First-principles data

Crystal  Space group  System  Functional  Atomic volume [Å3/atom]
NbS8W3  Imm2  -3% (010) biaxial strain  r2SCAN+D3(BJ)  17.3